{"formula": "cubic AlRu", "sg": "Pm-3m", "case": "Pd dopant on an Al site", "xc": "DFT (PBEsol)", "remark": "not checked against measurements", "formation energy relative to that of Pd's most stable site (extreme Ru-rich limit, where a native defect costs no energy) [eV]": 0.99, "formation energy relative to that of Pd's most stable site (extreme Al-rich limit, where a native defect costs no energy) [eV]": 3.26, "formation energy relative to that of Pd's most stable site (chemical potentials midway between their two extremes) [eV]": 2.12}
{"formula": "Fe-substituted polar orthorhombic Hf0.5Zr0.5O2 with Fe on 6.25% of cation sites and 1.56% of the O sites vacant to compensate it", "case": "stress-free, one quasi-random Hf15Zr15Fe2O63 cell", "xc": "DFT (r2SCAN)", "remark": "not checked against measurements", "lattice constant a [Å]": 5.261, "lattice constant b [Å]": 5.043, "lattice constant c [Å]": 5.082}
{"formula": "the reaction AlClI* → AlI* + Cl* on Al-terminated θ-CuAl2(001)", "xc": "rev-vdW-DF2", "remark": "this method missed its lab check", "activation barrier from the adsorbed reactant [eV]": 0.35}
{"formula": "Sn(OMe)4 adsorbed on hydroxylated α-Al2O3(0001), with 15.3 bridging OH per nm²", "case": "coverage 0.73 per nm², intact", "xc": "r2SCAN+rVV10", "deformation energy of the surface [eV]": 0.70, "deformation energy of the adsorbate [eV]": 1.52, "interaction energy of the deformed adsorbate and surface [eV]": -4.30, "nonlocal dispersion term of the adsorption energy [eV]": -0.65}